Computed values

formula, system, method, remark, result
surface reaction CH2NH2_ads → CH2_ads + NH2_ads at the Si/Ti-terminated (0001) surface of Ti5Si3, -, harmonic transition-state theory on optB88-vdW//rev-vdW-DF2, the same calculation in rev-vdW-DF2 missed its lab check on barriers; the program warned about an electronic state, "log10(kf/s⁻¹) at 200 °C 7.3; log10(kf/s⁻¹) at 300 °C 8.4; log10(kf/s⁻¹) at 400 °C 9.2; common logarithm of the rate constant of the back reaction in s⁻¹ per site, at 300 °C and unit coverages -1.0"
step cyclo[CH(SiI3)CHCHCHCH]* → (C5H5)* + SiI3* on Si/Ti-terminated C54-TiSi2(131) (axes a < b < c), -, harmonic transition-state theory on rev-vdW-DF2, this method missed its lab check on barriers; it probably has a faster way to split, "log10(kf/s⁻¹) at 200 °C 11.8; log10(kf/s⁻¹) at 300 °C 12.0; log10(kf/s⁻¹) at 400 °C 12.2; common logarithm of the rate constant of the back reaction in s⁻¹ per site, at 300 °C and unit coverages -10.3; log10 of the reactive sticking coefficient at 300 °C 0.0"
reaction MoH2Cp2* + O* → MoH2(cyclo[CCHCHCHCH])(Cp)* + OH* on Mo(110), -, harmonic transition-state theory on r²SCAN+rVV10//rev-vdW-DF2, "the same calculation in rev-vdW-DF2 missed its lab check on barriers; an adsorbate's ring lies on the surface, and has nearly left its metal", "log₁₀(k1/s⁻¹), forward step, per site with θ = 1 for each adsorbed reactant, T = 200 °C -3.9; log₁₀(k1/s⁻¹), forward step, per site with θ = 1 for each adsorbed reactant, T = 300 °C -0.9; log₁₀(k1/s⁻¹), forward step, per site with θ = 1 for each adsorbed reactant, T = 400 °C 1.1; common logarithm of the rate constant of the back reaction in s⁻¹ per site, at 300 °C and unit coverages 2.1"
surface reaction SiCl3N(CH3)2_ads → N(CH3)2_ads + SiCl3_ads at the Co/Si-terminated (110) surface of CoSi2, -, harmonic transition-state theory on rev-vdW-DF2, this method missed its lab check on barriers; DFT didn't follow the whole path, "log10(kf/s⁻¹) at 200 °C 6.0; log10(kf/s⁻¹) at 300 °C 7.1; log10(kf/s⁻¹) at 400 °C 7.8; common logarithm of the rate constant of the back reaction in s⁻¹ per site, at 300 °C and unit coverages -1.2; log10 of the reactive sticking coefficient at 300 °C -4.6"
decomposition of *(CH3)2NNH2 to *N(CH3)2 and *NH2 on NH-modified Ru(0001) (NH coverage 9.8 nm⁻²), 1.02 nm² cell, harmonic transition-state theory on rev-vdW-DF2, "this method missed its lab check on clean surfaces' barriers; the layer rearranges into a higher form than its reference, and a lower one may exist; may be too fast, as any rise to the separated fragments isn't counted", log10(kf/s⁻¹) at 200 °C 3.9; log10(kf/s⁻¹) at 300 °C 5.1; log10(kf/s⁻¹) at 400 °C 6.0
splitting of surface-bound CoH(PF3)4 into surface-bound Co(PF3)4 and H on the Co/Si-terminated (100) face of CoSi already carrying 3.8 adsorbed iodine atoms per square nanometer, 1.56 nm² cell, harmonic transition-state theory on r²SCAN+rVV10//rev-vdW-DF2, "the same calculation in rev-vdW-DF2 missed its lab check on clean surfaces' barriers; the search may have missed a lower arrangement of the layer; the slab's lower magnetic state isn't used; may be too fast, as any rise to the separated fragments isn't counted", log10(kf/s⁻¹) at 200 °C 4.6; log10(kf/s⁻¹) at 300 °C 6.0; log10(kf/s⁻¹) at 400 °C 6.9
surface reaction AlH(CH3)2(ads) → AlH(CH3)(ads) + CH3(ads) on Al/Rh-terminated RhAl(110) with preadsorbed Rh at a coverage of 15.8 nm⁻², 1.01 nm² cell, harmonic transition-state theory on RPBE//rev-vdW-DF2, "a bond is so stretched that an adsorbate may be little more than its pieces; a pose with a barely broken bond is lower; an adsorbed state may be short-lived; it may split as it lands; the barrier may be far too high, as the top wasn't joined to the reactant; no saddle, as the path falls straight to the products", log10(kf/s⁻¹) at 200 °C 8.4; log10(kf/s⁻¹) at 300 °C 9.0; log10(kf/s⁻¹) at 400 °C 9.4
Hf(N(CH3)2)2(NH3)* → Hf(N(CH3)2)2* + NH3* on Hf/N-terminated HfN(100), -, harmonic transition-state theory on r²SCAN+rVV10//rev-vdW-DF2, "the same calculation in rev-vdW-DF2 missed its lab check on barriers; only an estimate, as no saddle converged", "log10(kf/s⁻¹) at 200 °C 2.6; log10(kf/s⁻¹) at 300 °C 4.5; log10(kf/s⁻¹) at 400 °C 5.8; common logarithm of the rate constant of the back reaction in s⁻¹ per site, at 300 °C and unit coverages 4.1"
elementary step Rh(acac)2* + O* → Rh(acac)* + CH3C(O)2CHC(CH3)O* (acac = acetylacetonate) on Rh(100), acac: acetylacetonate, harmonic transition-state theory on optB88-vdW//rev-vdW-DF2, "the same calculation in rev-vdW-DF2 missed its lab check on barriers; the barrier may be too low, as DFT didn't follow the whole path; DFT didn't follow the whole path", "log₁₀(k1/s⁻¹), forward step, per site with θ = 1 for each adsorbed reactant, T = 200 °C -5.0; log₁₀(k1/s⁻¹), forward step, per site with θ = 1 for each adsorbed reactant, T = 300 °C -1.6; log₁₀(k1/s⁻¹), forward step, per site with θ = 1 for each adsorbed reactant, T = 400 °C 0.8; common logarithm of the rate constant of the back reaction in s⁻¹ per site, at 300 °C and unit coverages 3.1"
the reaction cyclo[CCCH2CH2CH(O)CCH2CH]* + O* → cyclo[CCCH2CH2CH(O)CCHCH]* + OH* on Ir(100), -, harmonic transition-state theory on RPBE//rev-vdW-DF2, -, "log₁₀(k1/s⁻¹), forward step, per site with θ = 1 for each adsorbed reactant, T = 200 °C 2.0; log₁₀(k1/s⁻¹), forward step, per site with θ = 1 for each adsorbed reactant, T = 300 °C 4.0; log₁₀(k1/s⁻¹), forward step, per site with θ = 1 for each adsorbed reactant, T = 400 °C 5.3; common logarithm of the rate constant of the back reaction in s⁻¹ per site, at 300 °C and unit coverages 1.8"
"AlI3* dissociation to AlI2* + I* over Cl-precovered (8.2 nm⁻²), Al-terminated θ-CuAl2(001)", 1.46 nm² cell, harmonic transition-state theory on optB88-vdW//rev-vdW-DF2, "the same calculation in rev-vdW-DF2 missed its lab check on clean surfaces' barriers; the surface itself rearranges; the layer rearranges into a higher form than its reference, and a lower one may exist; may be too fast, as any rise to the separated fragments isn't counted", log10(kf/s⁻¹) at 200 °C 2.3; log10(kf/s⁻¹) at 300 °C 4.2; log10(kf/s⁻¹) at 400 °C 5.4
Al(C2H5)2I* dissociating to Al(C2H5)2* + I* on Al/Cu-terminated η2-CuAl(001) (b < c < a), -, harmonic transition-state theory on optB88-vdW//rev-vdW-DF2, the same calculation in rev-vdW-DF2 missed its lab check on barriers; the saddle has no imaginary mode on a rigid slab, "log10(kf/s⁻¹) at 200 °C 8.8; log10(kf/s⁻¹) at 300 °C 9.5; log10(kf/s⁻¹) at 400 °C 10.0; common logarithm of the rate constant of the back reaction in s⁻¹ per site, at 300 °C and unit coverages 9.8; log10 of the reactive sticking coefficient at 300 °C 0.0"